Simulation summary

cubic ZrTaNbIr intermetallic [F4̄3m] was studied in r²SCAN, where its elastic stiffness constant C11 equals 342 GPa, its elastic stiffness constant C12 equals 139 GPa and its elastic stiffness constant C44 equals 65.1 GPa.

Sc2Zn16Si [R3m] was studied in r²SCAN, where its average interband ε₂ between 800 and 2500 nm equals 47.

trigonal Cs₃AtCl₂ [P3̄m1] was studied in r²SCAN+rVV10, where its energy separation between the two highest valence bands equals 0.00 eV.

Within r²SCAN+rVV10, monoclinic strontium gallium tin arsenide (Sr₂GaSnAs) [P2₁/m] is found to have an abs. cross section per particle volume (small sphere in water, 400–700 nm) of 14 μm²/μm³ and an abs. cross section per particle volume (small sphere in water, 700–1350 nm) of 3.8 μm²/μm³.

Sr4Ag3Sn [Pmm2] was studied in r²SCAN, where its Ag–Ag nearest-neighbor distance equals 2.90 angstrom, its minimum Ag–Sn interatomic distance equals 2.99 angstrom and its minimum Sr–Ag interatomic distance equals 3.32 angstrom.

rhombohedral Mg₂VSbO₆ [R3] was studied in r²SCAN, where its density of states effective mass for electrons equals 6.3 m_e, its effective density of states in the conduction band at room temperature equals 3.9e+20 cm⁻³, its gap to the next-higher conduction band in the same spin channel equals 0.97 eV, its effective mass of a hole (m*h) equals 14 m_e, its hole DOS effective mass equals 14 m_e and its Nv at room temperature equals 1.3e+21 cm⁻³.

Within r²SCAN, orthorhombic CrNi₂Pd₆ intermetallic [Fmmm] is found to have a mean net atomic charge of Cr from Bader analysis of 1.05 e, a mean net atomic charge of Ni from Bader analysis of 0.25 e and a mean net atomic charge of Pd from Bader analysis of -0.26 e.

tetragonal cobalt aluminum silicide (Co₂AlSi) [P4/mmm] was studied in r²SCAN, where its ε2 at 3 eV excluding the intraband (Drude) term equals 14 and its ε2 at 5 eV excluding the intraband (Drude) term equals 7.0.

hexagonal TaV intermetallic [P6₃/mmc] was studied in r²SCAN, where its unscreened free-carrier plasma energy ħω_p equals 2.28 eV, its minimum unscreened plasma energy over polarizations equals 2.10 eV, its lowest volume plasmon energy Ep equals 20.79 eV, its solar absorptivity of the opaque material equals 37 %, its visible transmittance T_vis at a film thickness of 10 nm equals 11 % and its width of the photon-energy range with hyperbolic dispersion equals 0.00 eV.

Within r²SCAN, HoNiGa4 [Cmcm] (remark: metallic, and in good metals electrons carry most of the heat) is found to have a bulk-to-shear modulus ratio of 1.88, a longitudinal sound velocity of 4.54 km/s, a S-wave velocity VS of 2.53 km/s, a Debye velocity of 2.82 km/s, a θD of 329 K and a κL,min of 0.82 W/m-K.

Ni4Pd15Pt [P4/mmm] was studied in r²SCAN, where its mean atomic volume equals 14.3 A^3/atom.

hexagonal DyCo(CN)₆ [P6₃/mmc] was studied in r²SCAN (remark: 4f levels left out), where its formation energy relative to the convex hull equals 237 meV atom⁻¹ and its crystal density equals 2.03 g/cc.

tetragonal RbBa₄Sb₃O [I4/mcm] was studied in r²SCAN+rVV10, where its average Bader volume per Rb atom equals 28.5 Å3, its average Bader volume per Ba atom equals 30.6 Å3, its average Bader volume per Sb atom equals 53.3 Å3 and its average Bader volume per O atom equals 19.3 Å3.

Within r²SCAN, orthorhombic SrCuGa₂ intermetallic [Cmcm] is found to have a real part of the dielectric function at 633 nm of -0.10 and a dielectric loss factor ε″ at 633 nm wavelength of 14.

Within r²SCAN+U, monoclinic magnesium manganese vanadium oxide (MgMnV₂O₆) [Cm] is found to have a maximum integrated spin magnetization within an atomic sphere of 3.95 Bohr magnetons.

cubic rubidium calcium manganese fluoride (Rb₄CaMn₃F₁₂) [Im3̄m] was studied in HSE06, where its highest Mn on-site moment magnitude within atom-centered spheres equals 4.24 Bohr magnetons.

Within r²SCAN, tetragonal magnesium rhodium germanide (MgRh₄Ge₆) [I4̄2m] (remark: metallic, and in good metals electrons carry most of the heat) is found to have a bulk-to-shear modulus ratio of 2.11, a longitudinal sound velocity of 5.52 km/s, a S-wave velocity VS of 2.98 km/s, a Debye velocity of 3.32 km/s, a θD of 384 K and a κL,min of 0.96 W/m-K.

Within r²SCAN, tetragonal Ni₃Zn intermetallic [I4/mmm] is found to have a color coordinate L* of 86, a CIELAB a* of -1, a colour coordinate b* of 6 and a chroma (C*ab) of 6.

cubic Ca₃Pt₄Cd₈ intermetallic [Fm3̄m] was studied in r²SCAN, where its enthalpy of formation equals -0.57 eV per atom.

Within r²SCAN+rVV10, triclinic C₁₈H₁₆N₂O₆ [P1̄] is found to have an average Bader volume per C atom of 9.5 Å3, an average Bader volume per H atom of 4.9 Å3, an average Bader volume per O atom of 17.1 Å3 and an average Bader volume per N atom of 14.7 Å3.

Within r²SCAN, orthorhombic ordered BaGe₀.₅Si₁.₅ [Fmmm] is found to have a mean atomic volume of 26.3 A^3/atom.

Within r²SCAN, orthorhombic HfCuZn₂ intermetallic [Cmcm] is found to have an ε2 at 0.5 eV excluding the intraband (Drude) term of 47, an ε2 at 0.75 eV excluding the intraband (Drude) term of 35, an ε2 at 1 eV excluding the intraband (Drude) term of 33, an ε2 at 1.25 eV excluding the intraband (Drude) term of 33, an ε2 at 1.5 eV excluding the intraband (Drude) term of 29 and an ε2 at 2 eV excluding the intraband (Drude) term of 20.

triclinic gallium chromium sulfide (GaCr₃S₅) [P1] was studied in r²SCAN, where its density of states effective mass for electrons equals 3.1 m_e, its effective density of states in the conduction band at room temperature equals 1.4e+20 cm⁻³, its gap to the next-higher conduction band in the same spin channel equals 0.06 eV, its energy offset to the CBM of the other spin channel equals 0.19 eV, its effective mass of a hole (m*h) equals 2.0 m_e and its hole DOS effective mass equals 1.2 m_e.

monoclinic K₃OsO₄(OH)₂ [P2₁/m] was studied in r²SCAN, where its μ_0M_s equals 0.067 T.